Simulation summary

monoclinic hafnia, La_Hf–W_Hf center, charge +2, spin 1/2, about C1 symmetry, nucleus: O with 3 Hf at 2.04 to 2.14 Å, 2.83 Å from the atom with the most spin
functional: DD-PBE0 on HSE06 geometries
remark: the sign means little, as η is near 1
eQV_zz/h at the ¹⁷O nucleus: 0.67 MHz